Simulation summary

Q: What does r2SCAN+U give for Ba2 Ni1 O5 Zn1 (No. 187)?
A: The net spin moment is 0.0 μ_B/atom.

Task: estimate the r2SCAN+rVV10 result for O6 P4 (No. 11).
Answer: net spin moment 0.0 μ_B/atom

Q: What does r²SCAN give for Li2GaRhTi2O8 (P212121)?
A: The net spin moment is 0.0 μ_B/atom.

Task: estimate the r2SCAN+rVV10 result for In7 P8 Tl1 (No. 111).
Answer: net spin moment 0.0 μ_B/atom

Q: What does r2SCANh give for Mg15BePbSi15As24P8 (P1)?
A: The net spin moment is 0.0 μ_B/atom.

Task: estimate the r2SCAN+rVV10 result for CsNO3 (Pnma).
Answer: net spin moment 0.0 μ_B/atom

Q: What does r²SCAN give for Bi1 Ta1 W4 (No. 129)?
A: The net spin moment is 0.0 μ_B/atom.

Q: What does r2SCAN+rVV10 give for ordered HgTe0.75Se0.25 (No. 31)?
A: The net spin moment is 0.0 μ_B/atom.